DFT results

Calculations on a substitutional Si impurity at the As site (Si$_{\mathrm{As}}$) (site 2 of 2) in As2 Ga3 N1 (space group P3m1) (1/8 substitution) with GGA-PBEsol yield a density of states within about 0.4 eV of the Fermi level of 0.137 states/eV per atom.
With GGA-PBE, we obtain for Bi1 Li2 Nb1 O6 (space group R$\bar{3}$) an elastic constant C13 of 83.97 GPa, an elastic constant C33 of 191.0 GPa, an elastic constant C44 of 86.12 GPa, a Poisson's ratio (Hill average) of 0.241, a longitudinal speed of sound in a polycrystal of 6.069 km/s and a transverse speed of sound in a polycrystal of 3.545 km/s.
With GGA-PBE, we obtain for La9 Pd4 Pt2 (space group P1) a calculated band gap of 0.00 eV.
With GGA-PBE, we obtain for a substitutional Se impurity at the Bi site (Se$_{\mathrm{Bi}}$) in zinc-blende gallium bismuthide (6.25% Se substitution) a density of states within about 0.4 eV of the Fermi level of 0.147 states/eV per atom.
Calculations on a (10-10) film of ZnO (about 14 Å thick, with Mg for the outermost Zn) with r²SCAN yield an electron affinity of 3.79 eV.
Calculations on O3 S1 Yb4 (space group Pm$\bar{3}$m) with MACE-MPA-0 (machine-learned potential) yield a volume of 15.8 Å³ per atom.
Calculations on a sheet of Ga4 In4 S3 Se1 Te4 with GGA-PBE yield a mean distance to the nearest neighbour of 2.625 Å, a height between the outermost atoms of 5.253 Å, a lattice constant a of 8.089 Å, a mean distance from Se to its 3 nearest neighbours of 2.682 Å and a mean distance from S to its 3 nearest neighbours of 2.574 Å.
Calculations on Ge substituting for Si in CoNiSi4 (space group P4/mmm) (25% Ge) with AM05 yield a density of states within about 0.4 eV of the Fermi level of 0.208 states/eV per atom.
Calculations on Al3 Ga4 In1 Sb8 (space group Pm) with GGA-PBEsol yield a mean distance from Sb to its 4 nearest neighbours of 2.676 Å.
Calculations on a neutral N vacancy (next to 3 Al and 3 Sc) in Sc3AlN4 (space group R-3m) (32-atom cell, from the pure elements) with r²SCAN yield a defect formation energy of 3.71 eV.
With GGA-PBEsol, we obtain for Mo2 Nb1 W2 (space group Fmm2) a density of states within about 0.2 eV of the Fermi level of 0.478 states/eV per atom.
With LDA, we obtain for a (110)-oriented surface of zinc-blende beryllium telluride (6.0 Å thick layer) an ionization potential of 5.69 eV.
With HSE06@PBE, we obtain for the (100) surface of Zn4Se2TeS (space group I-42m) (5.7 Å film) a calculated smallest direct gap of 3.070 eV.
Calculations on the (001) surface of clinopyroxene MgGeO3 (space group C2/c) (7.6 Å film) with vdW-DF2 yield an ionization potential of 6.74 eV.
Calculations on the (11-20) surface of BiSb (space group R3m) (11.2 Å film) with PBEsol+D3(BJ) yield a surface energy of 0.83 J/m².
Calculations on a sheet of beta-gallium(II) sulfide (space group P6$_3$/mmc) (thickness of 2 layers) with PBE+D3 (remark: doubtful) yield a hole mass (harmonic mean over directions) of 4.303 m_e.
Calculations on L12 NiPt3 (space group Pm-3m) with GGA-PBE yield a net moment of 0.24 μB per atom.
With GGA-PBE, we obtain for a (111)-oriented surface of face-centered cubic cobalt (18.3 Å thick layer) a work function of 4.99 eV. When Co (fcc, Fm-3m) is measured, the work function is 5 eV.
Calculations on Ge2 Se1 Sn1 Te2 (space group P3m1) with MACE-MPA-0 (machine-learned potential) yield an elastic constant C44 of 14.34 GPa, a Poisson's ratio (Hill average) of 0.304, a longitudinal speed of sound in a polycrystal of 2.892 km/s, a transverse speed of sound in a polycrystal of 1.534 km/s and an elastic Debye temperature of 166.8 K.
Calculations on In3 La1 (space group Pm$\bar{3}$m) with vdW-DF-C09 yield a density of states within about 0.2 eV of the Fermi level of 0.550 states/eV per atom.
Calculations on a (100)-oriented surface of θ-aluminium oxide (space group C2/m) (11.6 Å thick layer) with PBEsol+D3 yield an electron affinity of 2.92 eV. As measured, Al2O3 (phase not stated) has an electron affinity of 1 eV.
With revPBE+D3(BJ), we obtain for a (110)-oriented surface of B1 indium(III) nitride (8.2 Å thick layer) (remark: doubtful: it includes the strain energy of another functional's geometry) a surface energy of 2.10 J/m².
Calculations on ordered GaTe$_{0.5}$Se$_{0.5}$ (space group P3m1) with PBE+D3 yield an energy of formation of -0.53 eV per atom.
With HSE06@PBE, we obtain for Cl1 N1 Sn1 Sr1 (space group R3m) a calculated widest gap near the Fermi level of 2.302 eV and a calculated gap between filled and empty levels of 2.302 eV.